Simulation summary

| crystal | symmetry | theory | energy of formation [eV/atom] |
|---|---|---|---|
| Sc4V2O9 | P-3c1 | r2SCAN+U | -3.4 |
| Co₄Sc₄Ge₇ | I4/mmm | DFT-r2SCAN | -0.6 |
| In₅Pt₁₁ | P2/m | DFT-r2SCAN | -0.5 |
| FeTlF₆ | R3̄ | r2SCAN+U | -2.3 |